First-principles data

Q: What does an optimally tuned hybrid (PBE-based, with a spin-orbit correction) give for Ag1 O13 P4 Ta1 (P212121, orthorhombic)?
A: The calculated band gap indirectness (E_dir − E_g) from the optimally tuned hybrid is 0.00 eV.

Q: What does an optimally tuned hybrid (PBE-based, with a spin-orbit correction) give for Ba3 O13 V4 (C2/c, monoclinic)?
A: The calculated band gap indirectness (E_dir − E_g) from the optimally tuned hybrid is 0.05 eV.

Task: estimate the an optimally tuned hybrid (PBE-based, with a spin-orbit correction) result for Li1 P1 S4 Zn1 (I-4, tetragonal).
Answer: calculated band gap indirectness (E_dir − E_g) from the optimally tuned hybrid 0.46 eV

Q: What does an optimally tuned hybrid (PBE-based, with a spin-orbit correction) give for Cs2 F6 In1 Na1 (Fm-3m, cubic)?
A: The calculated band gap indirectness (E_dir − E_g) from the optimally tuned hybrid is 0.00 eV.

Q: What does an optimally tuned hybrid (PBE-based, with a spin-orbit correction) give for wurtzite-kesterite Ag2ZnSiS4?
A: The calculated band gap indirectness (E_dir − E_g) from the optimally tuned hybrid is 0.11 eV.

Q: What does an optimally tuned hybrid (PBE-based, with a spin-orbit correction) give for Al1 B1 Cu2 O4 (I-4, tetragonal)?
A: The calculated band gap indirectness (E_dir − E_g) from the optimally tuned hybrid is 0.15 eV.

Task: estimate the an optimally tuned hybrid (PBE-based, with a spin-orbit correction) result for Ga2 Ge1 I8 (C2/m, monoclinic).
Answer: calculated band gap indirectness (E_dir − E_g) from the optimally tuned hybrid 0.20 eV

Q: What does an optimally tuned hybrid (PBE-based, with a spin-orbit correction) give for Mo1 N2 (P-6m2, hexagonal)?
A: The calculated band gap indirectness (E_dir − E_g) from the optimally tuned hybrid is 0.43 eV.

Task: estimate the an optimally tuned hybrid (PBE-based, with a spin-orbit correction) result for Ge1 K2 O4 Zn1 (Pca21, orthorhombic).
Answer: calculated band gap indirectness (E_dir − E_g) from the optimally tuned hybrid 0.03 eV

Q: What does an optimally tuned hybrid (PBE-based, with a spin-orbit correction) give for Cu1 La1 S1 Te1 (P21/c, monoclinic)?
A: The calculated band gap indirectness (E_dir − E_g) from the optimally tuned hybrid is 0.00 eV.

Q: What does an optimally tuned hybrid (PBE-based, with a spin-orbit correction) give for AgPtO2 (P2/m)?
A: The calculated band gap indirectness (E_dir − E_g) from the optimally tuned hybrid is 0.24 eV.

Task: estimate the an optimally tuned hybrid (PBE-based, with a spin-orbit correction) result for O14 S4 Te1 (P21/c, monoclinic).
Answer: calculated band gap indirectness (E_dir − E_g) from the optimally tuned hybrid 0.00 eV

Q: What does an optimally tuned hybrid (PBE-based, with a spin-orbit correction) give for Cu1 K2 P1 (Cmcm, orthorhombic)?
A: The calculated band gap indirectness (E_dir − E_g) from the optimally tuned hybrid is 0.12 eV.

Task: estimate the an optimally tuned hybrid (PBE-based, with a spin-orbit correction) result for Ag1 Al1 Hg2 Se4 (I-42m, tetragonal).
Answer: calculated band gap indirectness (E_dir − E_g) from the optimally tuned hybrid 0.00 eV

Q: What does an optimally tuned hybrid (PBE-based, with a spin-orbit correction) give for As1 Au1 K2 S4 (P21/m, monoclinic)?
A: The calculated band gap indirectness (E_dir − E_g) from the optimally tuned hybrid is 0.00 eV.

Q: What does an optimally tuned hybrid (PBE-based, with a spin-orbit correction) give for MgWO4 (Cmmm)?
A: The calculated band gap indirectness (E_dir − E_g) from the optimally tuned hybrid is 0.00 eV.

Task: estimate the an optimally tuned hybrid (PBE-based, with a spin-orbit correction) result for Rb3AlO3 (C2/m).
Answer: calculated band gap indirectness (E_dir − E_g) from the optimally tuned hybrid 0.00 eV

Task: estimate the an optimally tuned hybrid (PBE-based, with a spin-orbit correction) result for S4 Si1 Sr2 (P21/m, monoclinic).
Answer: calculated band gap indirectness (E_dir − E_g) from the optimally tuned hybrid 0.21 eV

Task: estimate the an optimally tuned hybrid (PBE-based, with a spin-orbit correction) result for As4 Ga2 Mg1 Si1 (I-42m, tetragonal).
Answer: calculated band gap indirectness (E_dir − E_g) from the optimally tuned hybrid 0.00 eV

Task: estimate the an optimally tuned hybrid (PBE-based, with a spin-orbit correction) result for Cu2 S2 Si1 Te2 Zn1 (C2, monoclinic).
Answer: calculated band gap indirectness (E_dir − E_g) from the optimally tuned hybrid 0.01 eV

Q: What does an optimally tuned hybrid (PBE-based, with a spin-orbit correction) give for AlAsSe3 (Cmc21)?
A: The calculated band gap indirectness (E_dir − E_g) from the optimally tuned hybrid is 0.30 eV.

Task: estimate the an optimally tuned hybrid (PBE-based, with a spin-orbit correction) result for Ba1 Ge7 N10 (Pc, monoclinic).
Answer: calculated band gap indirectness (E_dir − E_g) from the optimally tuned hybrid 0.10 eV

Q: What does an optimally tuned hybrid (PBE-based, with a spin-orbit correction) give for Cl2 Cs1 K1 O8 (P21/m, monoclinic)?
A: The calculated band gap indirectness (E_dir − E_g) from the optimally tuned hybrid is 0.00 eV.

Q: What does an optimally tuned hybrid (PBE-based, with a spin-orbit correction) give for Be1 Cu2 S4 Sn1 (I-4, tetragonal)?
A: The calculated band gap indirectness (E_dir − E_g) from the optimally tuned hybrid is 0.00 eV.